Calculated properties

[HSE06] HfPt2Cu (I4/mmm), (100) surface, 5.9 Å film: WF = 4.5 eV
[PBEsol] Ba4Au5Ge3 (Cm, monoclinic): near-Fermi-level density of states (DOS, window half-width ≈ 0.4 eV) = 0.392 states/eV per atom
[HSE06+D3(BJ)] gallium monosulfide (C2/m, monoclinic): electron effective mass m* = 0.32 m_e
[PBEsol] RuFeIr6 (P4/mmm, tetragonal): near-Fermi-level density of states (DOS, window half-width ≈ 0.4 eV) = 1.007 states/eV per atom, max. atomic spin moment ms = 2.218 Bohr magnetons